First-principles data

At the r²SCAN level, the niobium nickel silicide Nb2NiSi2 [C2/m] (spin-orbit: if heavy) shows a logarithmic mean energy of the phonons that couple of 22.7 meV and a product of λ and the phonons' mean square energy in r2SCAN, with any correction for spin-orbit coupling of 84 meV².
According to r²SCAN, a (100) slab of Zr-Co-Pb compound Zr2Co2Pb [P4/mbm] has a work function of 3.61 eV.
According to HSE06+D3, the sodium platinum selenide Na2PtSe2 [Cmc21] has a formation energy of -0.97 eV per atom.
According to r2SCAN+rVV10, Ho3ONSe2 [C2/m] has a bulk modulus of 86 GPa.
According to r²SCAN, the bismuth vanadium oxide Bi24V2O41 [P222] has an electronic permittivity of 5.60, a lowest optical vibration at Γ of 21 cm⁻¹, a highest vibration at Γ, with the longitudinal shift of 819 cm⁻¹ and a mean frequency of the polar vibrations of 48 cm⁻¹.
According to the Bethe-Salpeter equation (on r2SCAN's bands), alpha-ZnCl2 (gap: HSE06) has a binding energy of the lowest singlet exciton by the Bethe-Salpeter equation of 0.873 eV, a height of the first bright exciton above the lowest singlet of 0.000 meV, a separation of the lowest singlet from the first that isn't dark of 0.000 meV, a total oscillator strength of the first bright exciton of 3.33 per nm³, a best-polarised oscillator strength of the first bright exciton of 10.0 per nm³ and a height of the lowest singlet exciton above the lowest triplet of 217.7 meV.
At the strained cells' stresses (r2SCAN+rVV10) level, B2AsP [I-42d] shows a longitudinal modulus, as AMSET was given it of 365 GPa.
According to HSE, Hf2ON2 [P1] has a calculated least direct gap of 3.29 eV, a calculated band gap with spin-orbit coupling of 3.08 eV, a density of 10.48 g/cm³ and an energy above competing phases of 8 meV/atom.